Compound; Space group; System; Theory; Formation energy with the Fermi level at midgap [eV]
TlPt2Se3; P-3m1; Tl vacancy, in the growth that favours it most; r2SCAN with HSE06 band edges; -0.04
trigonal Ge3TeSe2; P3m1, #156; Co substituting for Ge, 1b site (1/3, 2/3, 0.32), under the growth conditions most favorable for the defect; r2SCAN+rVV10 with HSE06 band edges; 0.91